DFT results

Hf3Si (space group Pm-3n) was studied in LDA (remark: doubtful: it includes the strain energy of another functional's geometry), where its formation energy equals -0.29 eV/atom. AlGaIn2As4 (space group No. 8) was studied in PBEsol, where its formation energy equals -0.26 eV/atom. Within PBEsol, fergusonite TaLuO4 (space group No. 15) is found to have a formation energy of -3.29 eV/atom. Within LDA, Al2Ti2N (space group No. 166) (remark: doubtful: it includes the strain energy of another functional's geometry) is found to have a formation energy of -1.16 eV/atom. WMoB (space group No. 125) (2:2 superlattice) was studied in WC (remark: doubtful: it includes the strain energy of another functional's geometry), where its formation energy equals -0.33 eV/atom. CrWNi6 (space group P4/mmm) (1 + 1 superlattice) was studied in LAK (remark: doubtful: it includes the strain energy of another functional's geometry), where its formation energy equals 0.28 eV/atom. Within r²SCAN, AuAgK2Rb2P2 (space group No. 5) (1:1 superlattice) is found to have a formation energy of -0.50 eV/atom. Co3Al (space group Fm-3m) was studied in MS-PBEl (remark: doubtful: it includes the strain energy of another functional's geometry), where its formation energy equals -0.30 eV/atom. Pt2FeCr (space group No. 25) was studied in BEEF-vdW (remark: not the ground state; doubtful: it includes the strain energy of another functional's geometry), where its formation energy equals -0.10 eV/atom. Ti4Cd2SiC (space group No. 10) (1:1 superlattice) was studied in r²SCAN, where its formation energy equals -0.36 eV/atom. Co4FeNb (space group No. 216) was studied in PET-OMat-S (machine-learned potential), where its formation energy equals -0.06 eV/atom. Cu5RhMoTa (space group No. 8) (2:2 superlattice) was studied in HSE06 (remark: doubtful: it includes the strain energy of another functional's geometry), where its formation energy equals 0.20 eV/atom. Fe3Ge (space group No. 223) was studied in PET-OMat-S (machine-learned potential), where its formation energy equals -0.09 eV/atom. Within r²SCAN, IrLaAs (space group No. 109) is found to have a formation energy of -1.20 eV/atom. Within PBEsol, ZnAg2BaSi (space group No. 44) is found to have a formation energy of -0.18 eV/atom. HfZrAg2Sn4 (space group P4mm) was studied in r²SCAN, where its formation energy equals -0.23 eV/atom. Within SevenNet-0 (machine-learned potential), V3Cr3Sn2 (space group R-3) (2 + 2 superlattice) is found to have a formation energy of 0.03 eV/atom. Within PET-OMat-S (machine-learned potential), D03 GaFe3 is found to have a formation energy of -0.08 eV/atom. phi-In2Ag was studied in r2SCAN-L (remark: doubtful: it includes the strain energy of another functional's geometry), where its formation energy equals -0.02 eV/atom. Pd3CuAgSb (space group Pmma) (2 + 2 superlattice) was studied in mBEEF (remark: doubtful: it includes the strain energy of another functional's geometry), where its formation energy equals -0.28 eV/atom. Cu2AgBr4 (space group No. 111) was studied in r²SCAN, where its formation energy equals -0.52 eV/atom. Within BEEF-vdW, Co2ZrSiGe (space group Cmme) (2 + 2 superlattice) (remark: doubtful: it includes the strain energy of another functional's geometry) is found to have a formation energy of -0.59 eV/atom. Ti2Mo2GeSi (space group P4mm) was studied in r²SCAN, where its formation energy equals -0.27 eV/atom. MgSnSbAs (space group Cc) was studied in PET-MAD-S 1.6+D3(BJ) (machine-learned potential), where its formation energy equals -0.28 eV/atom. InGaBiAs (space group Pmm2) (1 + 1 superlattice) was studied in r²SCAN, where its formation energy equals -0.17 eV/atom. Within PBEsol, Gd3GaO (space group Pm-3m) is found to have a formation energy of -1.48 eV/atom. Within r²SCAN, Ru3Mo2Nb (space group No. 187) (remark: doubtful: it includes the strain energy of another functional's geometry) is found to have a formation energy of 0.08 eV/atom. Sc2Ni8ZnAu (space group P-4m2) (2 + 2 superlattice) was studied in r²SCAN, where its formation energy equals -0.39 eV/atom. USb2O6 (space group No. 12) was studied in rVV10, where its formation energy equals -2.27 eV/atom. Within optPBE-vdW, Sn2AuCuCa (space group No. 10) (1:1 superlattice) (remark: doubtful: it includes the strain energy of another functional's geometry) is found to have a formation energy of -0.38 eV/atom. Within WC, D023 TiAl3 (space group I4/mmm) (remark: doubtful: it includes the strain energy of another functional's geometry) is found to have a formation energy of -0.41 eV/atom. Measurements on TiAl3 (γ, I4/mmm) find a formation enthalpy of -142.3 kJ/mol, or -0.3687 eV/atom. Within r²SCAN, Al2ZnCu4Mn (space group No. 123) (remark: doubtful: it includes the strain energy of another functional's geometry) is found to have a formation energy of -0.18 eV/atom.